Calculated properties

Formula & Symmetry & System & Functional & Result \\
\hline
Nb$_{3}$Ti$_{3}$Zr & P2$_{1}$/m & - & HSE06 hybrid DFT & calculated band gap 0.0 eV \\
Pb7SeTe6 & I4/mmm & neutral Pb-on-Te antisite (site 2 of 3), 28-atom cell & HSE06 hybrid DFT & calculated gap between filled and empty levels 0.000 eV \\
SnHf$_{3}$O$_{8}$ & C2/m & - & HSE06 hybrid DFT & calculated widest gap near the Fermi level 4.510 eV; calculated gap between filled and empty levels 4.510 eV \\
Cu2CoSnSe4 & I-42m & - & SCAN+rVV10 & largest spin moment on one atom 2.325 μB \\